Iridium-193 Mössbauer spectra of AuIrCa2 [P4/mmm] was studied in r²SCAN, where its quadrupole splitting (Ir) equals 2.10 mm/s, its field gradient Vzz (Ir) equals 13.6 ×10²¹ V/m² and its field gradient's asymmetry (Ir) equals 0.00.
Within r²SCAN, iridium-193 Mössbauer spectra of Al3IrLa2 [R-3m] is found to have a quadrupole splitting (Ir) of 0.82 mm/s, a field gradient Vzz (Ir) of 5.35 ×10²¹ V/m² and a field gradient's asymmetry (Ir) of 0.00.
Gold-197 Mössbauer spectra of Ga3AuSc3 [Imm2] was studied in r²SCAN, where its quadrupole splitting (Au) equals 3.75 mm/s, its field gradient Vzz (Au) equals 35.3 ×10²¹ V/m² and its field gradient's asymmetry (Au) equals 0.09.
The 193Ir Mössbauer spectrum of Ca3Ir2Cu2Si4 [Immm] was studied in r²SCAN, where its quadrupole splitting (Ir) equals 2.28 mm/s, its field gradient Vzz (Ir) equals 14.8 ×10²¹ V/m² and its field gradient's asymmetry (Ir) equals 0.02.
The 197Au Mössbauer spectrum of Au2Ge3 [P63/mmc] was studied in r²SCAN, where its quadrupole splitting (Au) equals -0.37 mm/s, its field gradient Vzz (Au) equals -3.50 ×10²¹ V/m² and its field gradient's asymmetry (Au) equals 0.00.
Gold-197 Mössbauer spectra of Sn4Au4Hf3 [I-42m] was studied in r²SCAN, where its quadrupole splitting (Au) equals 0.62 mm/s, its field gradient Vzz (Au) equals 5.73 ×10²¹ V/m² and its field gradient's asymmetry (Au) equals 0.33.
The 193Ir Mössbauer spectrum of Zr2Mn3Ir [R-3m] was studied in r²SCAN, where its quadrupole splitting (Ir) equals -1.17 mm/s, its field gradient Vzz (Ir) equals -7.17 ×10²¹ V/m² and its field gradient's asymmetry (Ir) equals 0.58.
The 197Au Mössbauer spectrum of Sc6Ir5Au [Cmmm] was studied in r²SCAN, where its quadrupole splitting (Au) equals -0.16 mm/s.